fluorite-type lanthanum dihydride, [001] axis strained uniaxially by +1.5% by PBEsol (remark: without LO-TO splitting) → top zone-centre optical mode 961 cm-1
Mo2S3Se (R3m), -3% biaxial strain in the (0001) plane, other dimensions held by PBE+D3(BJ) → strain energy 29.66 meV/atom, average in-plane stress (tensile positive) -9.291 GPa
Al3As2Bi (P3m1) by PBE → mean atomic volume 26.5 Å³/atom
NbBiLi2O6 (Amm2) by PBEsol (remark: doubtful) → orientationally averaged effective hole mass (harmonic average) 3.219 m_0
AlBN2 (R3m), (0001) in-plane biaxial strain of -2% by r2SCAN (remark: without LO-TO splitting) → top zone-centre optical mode 1032 cm-1
SrAl2TiO6 (P4/mmm) by CHGNet 0.3.0 (machine-learned potential) → elastic stiffness constant C44 83.18 GPa, Hill-averaged Poisson ratio 0.299, polycrystalline longitudinal elastic wave velocity v_l 8.419 km s⁻¹, transverse sound velocity v_t of the polycrystalline aggregate 4.507 km s⁻¹, Debye characteristic temperature from elastic data 693.1 K
Ba2ZrPbO6 (P4/mmm), -0.5% biaxial strain in the (110) plane by PBE → mean atomic volume 15.5 Å³/atom
Fe3Co2Ni (P-3m1) by PBE → mean atomic volume 11.6 Å³/atom
Ag2Au3Pd2Si3 (P2/m) by PBEsol → formation energy from the elements -0.13 eV atom⁻¹
InPdCd2 (F-43m) by r²SCAN+SOC → DOS near E_F (about ±0.2 eV) 0.230 states/eV per atom, Fermi-surface average of v_F 12.92 10⁵ m/s
sodium zinc antimonide (P4/nmm) by LDA (VWN) → calculated band-gap energy 0.00 eV
MoSeTe, 2D form, uniaxial strain of +1.5% in the sheet plane, transverse to the shortest primitive vector, no Poisson relaxation by PBE → electron effective mass m* 0.57 m_0